DFT results

| compound | case | method | remark | reaction energy of ligand uptake [eV] |
|---|---|---|---|---|
| (100)-oriented LiF surface | reaction Li* + PEt3(g) → Li(PEt3)* at a top Li atom (originally bonded to 5 F), 1.18 nm² cell | HSE06-D3(BJ)//r2SCAN+rVV10 | not checked against measurements | -0.88 |
| (001)-oriented SnF4 surface | reaction Sn* + F* + SiBr4(g) → SnBr* + SiFBr3(g) at a top Sn atom (originally bonded to 6 F), 1.65 nm² cell | RPBE//r2SCAN+rVV10 | not checked against measurements | -0.82 |
| clean Y2O3(111), bixbyite (D5_3) structure | reaction YCl3(py)* + pyridine(g) → YCl3(py)2* (py = pyridine) at a top Y atom (originally bonded to 5 O), 1.94 nm² cell | HSE06-D3(BJ)//r2SCAN+rVV10 | not checked against measurements; a state may be metastable | -0.65 |
| F-covered monoclinic HfO2(-111), 18.3 F atoms/nm² | reaction Hf(OiPr)2* + F* + iPrOH(g) → Hf(OiPr)3* + HF(g) at a top Hf atom (originally bonded to 6 F; already out on the surface, 6.3 Å from its lattice site), in a rebuilt form of the surface, 1.31 nm² cell | RPBE//r2SCAN+rVV10 | not checked against measurements; includes a rearrangement of the surface; the surface has many rebuilt forms, and lower ones may exist; the surface is metastable, as it has a lower form | 0.59 |
| HfF4(100) | reaction Hf(N2H4)* + N2H4(g) → Hf(N2H4)2* at a top Hf atom (originally bonded to 6 F), 1.52 nm² cell | HSE06-D3(BJ)//r2SCAN+rVV10 | not checked against measurements | -1.25 |
| ScF3(100) at its fivefold site | reaction Sc* + THF(g) → Sc(THF)* at a top Sc atom (originally bonded to 5 F), 1.62 nm² cell | ωB97M-V//r2SCAN+rVV10 | not checked against measurements; includes a rearrangement of the surface | -1.87 |
| FeF3(01-12) at its fivefold site | reaction Fe* + F* + HCl(g) → FeCl* + HF(g) at a top Fe atom (originally bonded to 5 F), 1.33 nm² cell | ωB97M-V//r2SCAN+rVV10 | not checked against measurements; a state may be metastable | -0.09 |
| α-AlF3(11-20) | reaction Al(C2H5)* + F* + C2H6(g) → Al(C2H5)2* + HF(g) at a top Al atom (originally bonded to 5 F), 1.39 nm² cell | ωB97M-V//r2SCAN+rVV10 | not checked against measurements; a state may be metastable | 3.35 |
| non-crystalline ZrF4 | reaction Zr* + pyridine(g) → Zr(py)* (py = pyridine) at a top Zr atom (originally bonded to 6 F), 1.39 nm² cell | r2SCAN+rVV10 | not checked against measurements; one site of one small amorphous model | -1.63 |
| bare anatase TiO2(101) | reaction Ti(tfac)3* + Htfac(g) → Ti(tfac)4* + H* (on O) (tfac = trifluoroacetylacetonate) at a top Ti atom (originally bonded to 5 O), 1.55 nm² cell | rev-vdW-DF2//r2SCAN+rVV10 | not checked against measurements; a state may be metastable; crowded by its periodic images | -0.80 |
| InF3(01-12) | reaction In(SCH3)* + F* + CH3SH(g) → In(SCH3)2* + HF(g) at a top In atom (originally bonded to 6 F), 1.17 nm² cell | rev-vdW-DF2//r2SCAN+rVV10 | not checked against measurements | -0.06 |
| surface-fluorinated α-Al2O3(0001), 15.3 F nm⁻² | reaction Al* + F* + NH3(g) → Al(NH2)* + HF(g) at a top Al atom (originally bonded to 3 O and 3 F), 1.37 nm² cell | rev-vdW-DF2//r2SCAN+rVV10 | not checked against measurements | 0.72 |
| 5-coordinated surface site of GaF3 (01-12) | reaction Ga* + F* + H2(g) → GaH* + HF(g) at a top Ga atom (originally bonded to 5 F), 2.01 nm² cell | HSE06-D3(BJ)//r2SCAN+rVV10 | not checked against measurements; a state may be metastable | 1.12 |
| bare r-SnO2(110) (r = rutile) | reaction Sn(acnac)2* + Hacnac(g) → Sn(acnac)3* + H* (on O) (acnac = 4-iminopent-2-en-2-olate) at a top Sn atom (originally bonded to 5 O), 1.29 nm² cell | HSE06-D3(BJ)//r2SCAN+rVV10 | not checked against measurements; a state may be metastable; crowded by its periodic images; sensitive to the slab's thickness | -1.60 |
| YF3(010) slab with one more YF3 unit | reaction Y(hfac)* + F* + Hhfac(g) → Y(hfac)2* + HF(g) at the added Y atom (originally bonded to 6 F), 1.66 nm² cell | rev-vdW-DF2//r2SCAN+rVV10 | not checked against measurements | 0.02 |
| (101)-oriented ZnF2 surface | reaction ZnCl* + F* + HCl(g) → ZnCl2* + HF(g) at a top Zn atom (originally bonded to 5 F), 1.32 nm² cell | RPBE//r2SCAN+rVV10 | not checked against measurements; a state may be metastable | -0.13 |